Calculated properties

formula & symmetry & case & functional & remark & result \\
\hline
a-InZnO (In:Zn = 5:1) & - & O vacancy holding one H (charge 0; as H on metal; the missing O was bonded to 4 In; nearest metals In at 1.8 Å, In at 2.4 Å, In at 2.7 Å, In at 2.7 Å and Zn at 3.4 Å) & r2SCAN & not checked against measurements; a learned potential made the glass; it may ionize in a larger cell; this form is never the stable one in HSE06 & standard deviation of the whole ESR pattern from In, Ga and H hyperfine splittings 346.3 mT; standard deviation of the whole ESR pattern from In, Ga and H hyperfine splittings (without the nucleus that adds most) 16.5 mT; participation ratio of the spin (as a share of a cell of about 170 atoms) 0.047 \\
the reaction CH3OH* → CH3O* + H* on Ru(10-15) precovered with 1.2 dmpd per nm² & - & 1.69 nm² cell, dmpd: 2,4-dimethylpentadienyl & rev-vdW-DF2 & this method missed its lab check on clean surfaces' barriers; any barrier to entering the layer is left out & energy of the transition state relative to the gas-phase reactant -0.52 eV \\
bare θ-TaN(0001), ending in Ta & - & surface Ta atom (bonded to H and 3 N; level with the adsorbate-free surface's top heavy atom) beside reacted MeOH (split into CH3O (on Ta) and H (on Ta)), coverage 1.12 per nm² & r2SCAN+rVV10 & the surface is metastable, as it has a lower form; other products may be lower & bond length Ta-H 1.84 Å; shortest bond length Ta-N 2.21 Å; longest bond length Ta-N 2.24 Å \\
amorphous InGaZnO4 of low density (5.53 g/cm³) & - & O atom (bonded to 1 In, 1 Ga and 1 Zn; 1.64 Å from the defect) at interstitial H (charge +1; as a hydroxyl; nearest metals Ga at 2.3 Å, Zn at 2.3 Å, Zn at 2.7 Å, Ga at 2.8 Å and In at 3.0 Å) & r2SCAN & such values missed their lab check; a learned potential made the glass & quadrupole coupling C_Q of ¹⁷O 3.77 MHz; field-gradient asymmetry η 0.57 \\
gaseous TiOCl2 & - & name: dichlorooxotitanium & binary-encounter-Bethe (BEB) theory on G0W0 levels//ωB97X-D3(BJ) & not checked against measurements & electron-impact ionization rate coefficient (Maxwellian electrons, kT = 2 eV) 1.6e-16 m³/s; electron-impact ionization rate coefficient (Maxwellian electrons, kT = 3 eV) 1.8e-15 m³/s; electron-impact ionization rate coefficient (Maxwellian electrons, kT = 5 eV) 1.4e-14 m³/s; electron-impact ionization rate coefficient (Maxwellian electrons, kT = 10 eV) 7.6e-14 m³/s \\
θ-CuAl$_{2}$(101) (Al/Cu termination) with a C$_{2}$H$_{5}$ adlayer & - & 1.41 nm² cell & rev-vdW-DF2 & - & work function (7.1 per nm²) 3.96 eV; mean Bader charge per adsorbate (7.1 per nm²) -0.66 e \\
amorphous indium gallium zinc oxide with an atomic ratio of In:Ga:Zn = 1:4:1 & - & Ga atom (bonded to 4 O; 3.29 Å from the defect) at interstitial H (charge -1; as H on metal; nearest metals Ga at 1.8 Å, In at 1.9 Å, Ga at 2.2 Å, Ga at 3.2 Å and Ga at 3.3 Å) & r2SCAN & not checked against measurements; a learned potential made the glass; usually not the lowest form at this charge; includes a lasting rearrangement of the glass; without the cell's charged background, about 0.2 eV higher per unit of positive charge; with the core hole its sign may differ & initial-state Ga 1s binding-energy shift (relative to its element's mean in the defect-free film) 0.17 eV; initial-state Ga 1s binding-energy shift (relative to the same atom without the defect) 0.20 eV \\
Nb$_{4}$N$_{3}$ & I4/mmm & Nb-site Ga ($\mathrm{Ga_{Nb}}$), the lowest of the inequivalent sites & PBEsol on r2SCAN geometries & not checked against measurements & solution energy (against bulk Ga and bulk Nb) 2.75 eV \\
SiO2 on Si0.75Ge0.25(001) strained to Si & - & Si atom (bonded to 3 Si at 2.32 to 2.36 Å and 1 Ge at 2.39 Å; 3.8 Å from the defect's centre; 7.8 Å into the Si0.75Ge0.25 from the interface) at a Ge vacancy (charge -1; spin moment 1 μB; 7.7 Å into the Si0.75Ge0.25 from the interface) in a stack & r2SCAN ΔSCF on HSE06 geometries & atoms' shifts narrowly missed their lab check; one small model of the interface; the alloy is an ordered stand-in; the mean of any spin-split line; the frozen core made Si's shifts 12% too large in test molecules & core-level Si 2p binding-energy shift (relative to the same atom without the defect) -0.55 eV \\
ordered Ga$_{0.875}$Al$_{0.125}$As & F$\bar{4}$3m & H in an interstitial position ($\mathrm{H_{i}}$), an ordered alloy & r2SCAN & - & Bader charge of the H atom (defect charge +1) -0.32 e; Bader charge of the H atom (defect charge -1) -0.73 e \\
ScF3(100) at its fivefold site & - & ligand transfer F* + BCl3 → Cl* + BFCl2, which hands Cl to a top Sc atom (originally bonded to 5 F; already with 2 Cl in place of as many F), 1.62 nm² cell & HSE06-D3(BJ)//r2SCAN+rVV10 & not checked against measurements & adsorption energy before reaction (negative if bound) -1.27 eV \\
H substituting for one Si atom at a depth of 5.1 Å in Si/Ti-terminated Ti$_{5}$Si$_{3}$(0001) & - & H sits at the side of the vacancy, whose formation is included & rev-vdW-DF2 & - & height of H above the clean surface's top atoms -5.79 Å; displacement of H from the lattice site 1.22 Å; distance from H to the nearest Ti 1.91 Å; Bader charge of H -0.70 e; largest displacement of a host atom 0.10 Å \\
the gas-phase addition WOCl4 + HCOOH → W(HCOO)(OH)Cl4 & - & - & ωB97M-V//ωB97X-D3(BJ) & not checked against measurements & activation enthalpy at 298 K (from separated reactants, singlet path) 51.7 kJ/mol \\
bulk crystalline CdF$_{2}$ & Fm-3m & etch reaction CdF2(s) + 2 NH3(g) → CdF2(NH3)2(g) & HSE06-D3(BJ)//r2SCAN+rVV10 & only r2SCAN+rVV10 has a lab check's verdict & overall reaction energy per atom removed 1.45 eV \\
Si(100)-(2×1), with one Cl on each dimer atom & - & etch step (*Si)2(*SiCl)SnCl → the surface without it + SnCl2(g) (SnCl2 leaving, with its neighbour's Cl; Sn in place of the reacting Si atom), 1.18 nm² cell & transition-state theory on HSE06-D3(BJ)//r2SCAN+rVV10 & r2SCAN+rVV10 missed its lab check on barriers; a structure isn't fully relaxed; for the first to leave a perfect terrace; the products lie above the transition state; the saddle may be that of another motion & log10 of the rate constant of crossing the barrier in s⁻¹ (25 °C) -53.7; log10 of the rate constant of crossing the barrier in s⁻¹ (250 °C) -24.2; log10 of the rate constant of crossing the barrier in s⁻¹ (600 °C) -8.4 \\
α-quartz SiO2(10-10) with 7.6 vicinal silanols per nm² & - & etch step (*O)3SiF + HF(g) + HF(g) → (*O)2SiF2 + *OH + HF(g) (HF breaking the Si-O back bond, with a second HF as the proton's relay), 1.31 nm² cell & HSE06-D3(BJ)//r2SCAN+rVV10 with a CCSD(T) cluster correction & not checked against measurements; a better way to the gas may need less; the reference surface relaxed to a lower form & desorption energy of the gaseous product 0.22 eV \\